First-principles data

[DFT (r2SCAN)] amorphous-phase Ga2O3, Ga atom (bonded to 5 O; to 6 O without the defect; 2.14 Å from the defect) at an O vacancy (charge +2; the missing O was bonded to 3 Ga; nearest metals Ga at 2.1 Å, Ga at 2.1 Å, Ga at 2.3 Å, Ga at 2.7 Å and Ga at 3.1 Å) (remark: such values missed their lab check; a learned potential made the glass): quadrupole coupling C_Q of ⁷¹Ga = -16.8 MHz, field-gradient asymmetry η = 0.74
[rev-vdW-DF2] the reaction TaBr2* + H* → TaBr* + HBr* on Al-terminated Al3Ta(110): Ta-Br distance in the transition state (breaking bond) = 3.77 Å, Br-H distance in the transition state (forming bond) = 1.48 Å, magnitude of the transition state's imaginary frequency (rigid slab) = 32 cm-1, net Bader charge on the adsorbate in the transition state = -0.97 e, zero-point correction to the forward barrier = -0.02 eV
[rev-vdW-DF2//r²SCAN+rVV10] non-crystalline Si3N4 with 4.3 surface NH2 and 4.3 surface NH per square nanometer, reaction [C2F3O2]* + HfCp(NMe2)3 → NMe2* + [C2F3O2]Hf(C5H5)(NMe2)2 (HfCp(NMe2)3 = (cyclopentadienyl)tris(dimethylamido)hafnium) at a full inhibitor layer of CF3COOH (bound by CF3COOH + NH2* → C2O2F3* + NH3; 3.4 per nm²), less one molecule per cell,, 1.16 nm² supercell (remark: not checked against measurements; a higher saddle may lie on the way; an unconfirmed saddle; its edge-sharing tetrahedra may be unusually reactive; one patch of a glass that a learned potential made; the slab has a lower form): transition-state energy (relative to the separated reactants) = 2.45 eV, activation barrier (from the adsorbed state) = 3.34 eV
[transition-state theory on rev-vdW-DF2//r²SCAN+rVV10] amorphous SiO2 with 4.1 OH per nm², reaction O-H* + MoO2Cl2 → O-MoO2Cl* + HCl at a full inhibitor layer of butanoic acid (bound by nPrCOOH + OH* → C4H7O2* + H2O; 3.4 per nm²), 1.45 nm² cell, gas at 10 Pa (remark: not checked against measurements; an unconfirmed saddle; one patch of a glass that a learned potential made; the slab has a lower form; with estimated vibrations): Arrhenius activation energy of the reaction from the adsorbed state (400 °C) = 1.64 eV, log10 of the rate constant of the reaction from the adsorbed state in s⁻¹ (400 °C) = 0.9, log10 of the reverse rate constant in s⁻¹ (400 °C) = 12.2, log10 of the reaction probability per collision (400 °C) = -12.4
[ωB97M-V//r²SCAN+rVV10] amorphous HfO2 with 6.7 F per nm², reaction Hf(py)* + pyridine(g) → Hf(py)2* (py = pyridine) at a top Hf atom (originally bonded to 5 F and 1 O), 1.19 nm² cell (remark: not checked against measurements; a state may be metastable; one patch of a glass that a learned potential made; the surface is metastable, as it has a lower form): reaction energy of the ligand's uptake = -1.09 eV
[RPBE] fcc Rh(111) / Ir2Si-terminated MnP-type IrSi(101) junction, layers bottom-up, 12:3 surface cells, max. strain 2.4%, close-packed directions parallel (remark: the same calculation in r2SCAN missed its lab check; an idealized interface; a lower structure may exist): work of adhesion (between the lower Rh and the upper IrSi) = 3.00 J/m²
[DFT (r2SCAN)] wurtzite AlN with Sr on 8.33% of the cation sites and Zr on 8.33% of the cation sites, stress-free, one quasi-random Al40Sr4Zr4N48 cell (remark: the same calculation in r2SCAN+rVV10 missed its lab check): optical permittivity perpendicular to c = 4.76, optical permittivity along c = 4.96
[DFT (r2SCAN)] amorphous InGaZnO4 quenched at 270 K/ps, H atom (neighbours Ga at 1.60 Å (which has 3 O), In at 1.98 Å (4 O); nearest O at 2.51 and 2.56 Å) at an O vacancy holding one H (charge -1; as H on metal; the missing O was bonded to 2 In, 1 Ga and 1 Zn; nearest metals Zn at 1.8 Å, In at 1.8 Å, Ga at 1.9 Å, In at 2.7 Å and Ga at 3.3 Å) (remark: such values missed their lab check, which had only other elements; a learned potential made the glass; it may ionize in a larger cell; metals trap two of the electrons, and in HSE06 such forms are almost never as stable as charge +1; includes a lasting rearrangement of the glass): quadrupole coupling C_Q of ²H = 0.086 MHz, field-gradient asymmetry η = 0.13
[DFT-PBEsol] Hf2Si (space group I4/mcm, no. 140), Hf_Si-V_Si pair (remark: the same calculation in r2SCAN missed its lab check on diffusion in compounds; a lower path may exist): migration barrier (in the basal plane) = 5.73 eV, activation energy of diffusion, formation plus migration (in the basal plane, stoichiometric crystal at 300 °C) = 10.97 eV
[hybrid DFT (HSE06)] B-Ta2O5 (space group C2/c), interstitial Cr (remark: a lower state may be missing; less sure for a partly filled d or f shell; a charge may not be stable; an unsure finite-size correction; the carriers may be the host's own; the host's gap is unsure; this method missed its lab check): transition level above valence band (+6/+5) = 0.05 eV, transition level below conduction band (+6/+5) = 4.71 eV
[r²SCAN+rVV10] HfCl4 adsorbed on clean Ge(100)-(2×2), primitive cell, buckled dimers, 0.78 intact molecules per nm²: net Bader charge on the adsorbate = -0.27 e, vacuum level shift on adsorption = 0.44 eV
[HSE06 on r²SCAN+rVV10 geometries] polar Pca2₁ Hf0.5Zr0.5O2 with cation-site Ta and anion-site N fractions of 3.12% and 1.56% respectively, no applied stress, one quasirandom Zr16Hf15TaO63N supercell, single-domain homogeneous reversal by way of the T phase (P4_2/nmc): calculated band gap (at the transition state) = 5.30 eV
[PBE0-D3(BJ)] gas-phase reaction TiCl3(OSiH3) → TiCl3 + OSiH3 (remark: not checked against measurements): bond dissociation enthalpy at 298 K = 439.2 kJ/mol, reaction entropy at 298 K and 1 bar = 169 J/(mol K)
[RPBE//r²SCAN+rVV10] Cl-covered Si(001)-2×1, strained by +3.0% in its plane, reaction C (second layer) + Si (top layer) → C (top layer) + Si (second layer) (direct exchange between the top two layers; the two bonded atoms swap places directly, with no adatom or vacancy to help), 2.51 nm² cell (remark: not checked against measurements): activation barrier = 2.57 eV, reverse barrier (from an intermediate) = 1.43 eV
[B2GP-PLYP-D3(BJ)//ωB97X-D3(BJ)] gaseous NiCl(NH2), name: amidochloronickel (remark: the singlet is spin-contaminated, so the true gap is probably about twice this): electronic energy of the singlet relative to the triplet = 0.61 eV
[DFT-PBEsol] face-centered cubic Rh, vacancy-assisted diffusion of substitutional Pt on Rh sites, path: the lowest for long-range travel: migration barrier = 2.03 eV